Simulation summary

| Formula | Symmetry | Case | Theory | Remark | Result |
|---|---|---|---|---|---|
| monoclinic HfO₂ | - | Sn substituting for Hf adjacent to Sr substituting for Hf | HSE06 | the host may rearrange around Sn_Hf–Sr_Hf(+1); a lower state of Sn_Hf–Sr_Hf(+1) may be missing; the host may rearrange around Sr_Hf(+1) | binding energy Eb ((Sn_Hf-Sr_Hf)• from Sn_Hf× + Sr_Hf•, positive if bound) 0.31 eV |
| monoclinic ZrO2 | P21/c | C on O's site next to interstitial F | HSE06 | C_O–F_i(0) can rearrange into a lower defect; the host may rearrange around C_O–F_i(0); C_O–F_i can rearrange into a lower defect; F_i can rearrange into a lower defect | binding energy Eb ((C_O-Fᵢ)× from C_O• + Fᵢ′, positive if bound) 1.89 eV |